We ran RPA@r2SCAN on TeSe (Fm-3m) (remark: doubtful: it includes the strain energy of another functional's geometry) and found that its energy relative to the P1 structure is 163.1 meV/atom. When α-cristobalite silicon(IV) oxide is calculated with LDA (remark: doubtful: it includes the strain energy of another functional's geometry), the energy relative to the P1 structure is -43.88 meV/atom.